rev-vdW-DF2//r2SCAN+rVV10 run on β-Si3N4(0001) with 6.0 NH2 and 6.0 NH per nm², reaction Hf-N-H* + Si2Cl6 → Hf-N-Si(SiCl3)Cl2* + HCl (next cycle's ligand exchange; following N-H* + HfCl4 → N-HfCl3* + HCl and then N-HfCl3* + NH3 → N-HfCl2(NH2)* + HCl and then N-HfCl2(NH2)* + NH3 → N-HfCl(NH2)2* + HCl and then N-HfCl(NH2)2* + NH3 → N-Hf(NH2)3* + HCl; the grafted Hf is bonded to one N and two NH2 of the surface; SiCl3 = trichlorosilyl), 1.50 nm² cell (remark: not checked against measurements; the by-product is still bonded) finished: energy change from separated reactants to products still adsorbed on the surface = -1.11 eV, E_des of the gaseous product = 0.60 eV
r2SCAN+rVV10//rev-vdW-DF2 run on elementary step CHCHCH(O)CHCCC* + O* → CCHCH(O)CHCCC* + OH* on Ru(10-11) (remark: not checked against measurements) finished: surface reaction energy ΔE, each adsorbate in its own cell = -0.23 eV
r2SCAN+rVV10 run on a-MoO3 with 4.1 OH/nm² (Mo native oxide model), reaction O-H* + HfCl4 → O-HfCl3* + HCl at a full inhibitor layer of aniline (bound by aniline + OH* → C6H6N* + H2O; 2.7 per nm²), less one molecule per cell,, 1.46 nm² of surface per supercell (remark: not checked against measurements; a structure isn't fully relaxed; one patch of a glass that a learned potential made) finished: energy of the separated products relative to the separated reactants = -0.65 eV
rev-vdW-DF2 run on surface reaction CH3N(CH3)CHCHN(CH3)CH3* → CH3N(CH2)CHCHN(CH3)CH3* + H* on the Ni-terminated δ-Ni2Si(100) surface (axes b < a < c) (remark: not checked against measurements) finished: surface reaction energy ΔE, each adsorbate in its own cell = 0.14 eV
r2SCAN+rVV10//rev-vdW-DF2 run on reaction Co(acac)3* + H* → Co(acac)2* + Hacac* on Si-terminated CoSi2(111), Hacac: acetylacetone (enol), acac: acetylacetonate (remark: this method puts whole depositions too far uphill) finished: surface reaction energy ΔE, each adsorbate in its own cell = -0.84 eV
rev-vdW-DF2 run on reaction TiCpCl* → Ti(Cp)* + Cl* on Si-terminated C54-TiSi2(111) (remark: this method puts whole depositions too far uphill) finished: surface reaction energy ΔE, each adsorbate in its own cell = -0.13 eV
optB88-vdW//rev-vdW-DF2 run on cyclo[CCHCH2CHCHCHCHCH]* + * → cyclo[CCCH2CHCHCHCHCH]* + H* over Cu(111) (remark: not checked against measurements) finished: surface reaction energy ΔE, each adsorbate in its own cell = 0.31 eV
RPBE//rev-vdW-DF2 run on step Al(CH3CH(CH2)CH3)(CH2CHCH2)* → Al(CH2CHCH2)* + CH3CH(CH2)CH3* on the Al/Ni-terminated NiAl(110) surface (remark: this method puts whole depositions too far uphill) finished: surface reaction energy ΔE, each adsorbate in its own cell = 0.49 eV